Calculated properties

compound & symmetry & system & method & remark & result \\
\hline
ZnO (10$\bar{1}$0) & - & 8.5 Å thick film & PBE & - & mean distance to the nearest neighbour 1.929 Å; distance between the film's outermost nuclei 6.645 Å; shortest distance between two atoms 1.871 Å \\
CoZnAsBr (11$\bar{2}$0) & R3m, no. 160 & 3.5 Å thick film & RPBE & doubtful: it includes the strain energy of another functional's geometry & surface energy 0.13 J/m2 \\
Mg6Sb2PAs & C2/m & - & PBEsol & doubtful: the cell and its end members may not have kept one structure & energy of mixing from Mg6P3As and Mg6Sb3As in the R-3m structure 3.915 meV/atom \\
Ba3Sc2O6 & I4/mmm & - & r2SCAN+rVV10 & - & theoretical smallest direct gap 2.341 eV \\
Li$_{7}$Au$_{2}$N$_{3}$ & R$\bar{3}$m, no. 166 & - & PET-MAD-S 1.6 (machine-learned potential) & - & shear modulus (Hill average) 43.62 GPa; Young's modulus (Hill average) 108.6 GPa; elastic constant C11 120.4 GPa; elastic constant C12 34.23 GPa; elastic constant C13 17.07 GPa; elastic constant C33 297.7 GPa \\
MoSeTe & P63mc & - & PBE & - & theoretical band gap 0.67 eV \\
α′-Ag$_{3}$In & - & - & PBE & doubtful: the k-mesh, or the interpolation on it, may be too coarse & density of states within about 0.4 eV of the Fermi level 0.339 states/eV per atom \\
Na$_{2}$TaNbO$_{6}$ & R3, no. 146 & - & PBE & doubtful: it includes the strain energy of another functional's geometry & energy of formation -2.61 eV/atom \\
FeSb & P6$_{3}$/mmc, no. 194 & - & PBEsol & - & theoretical band gap 0.00 eV \\
VHfZrNbO8 & I-4 & - & PBEsol & - & energy of formation -2.98 eV/atom \\
C15 ZrMo$_{2}$ & - & B$_\text{i}^{0}$ defect, Zr-rich limit, 24-atom supercell & r2SCAN & - & defect formation energy 1.31 eV \\
W2C & P-31m & neutral C interstitial, 27-atom cell, C-rich & PET-MAD-S 1.6 (machine-learned potential) & - & defect formation energy 1.19 eV \\